DFT (LDA) gives hexagonal MnWC$_2$ (space group P6$_3$/mmc, #194) (lattice parameters set to MnWN$_2$ values) a theoretical band gap of 0.00 eV.
DFT-r2SCAN gives orthorhombic MnFe (space group Cmmm, #65) (biaxial ε$_∥$ = -2.4%, (010) plane) (remark: doubtful: it relaxed to a cell whose proportions differ from the given one's by over 8%) a theoretical band gap of 0.00 eV.
r2SCANh gives rhombohedral LaCdPO (space group R-3m, #166) a theoretical band gap of 2.16 eV.
DFT-HSE06 gives trigonal BaHfSb$_2$O$_8$ (space group P-3m1, #164) a theoretical band gap of 4.26 eV.